r2SCAN on r2SCAN+rVV10 geometries predicts that a Hf atom (bonded to 4 Cl, and to 2 O of the surface) of intact adsorbed HfCl4 on bare monoclinic HfO2(001) (coverage 0.95 per nm²) (remark: the surface is metastable, as it has a lower form; partly dissociated, with a bond stretched by over 18%; a bond of the surface opens) has an atoms-in-molecules (AIM) charge on Hf in the ground state of 2.47 e, an atoms-in-molecules (AIM) charge on Hf with the core vacancy present and its charge counted of 2.52 e and a change in adsorbate Bader electron population from the ground state to the core-hole state (overestimates electron transfer) of 0.42.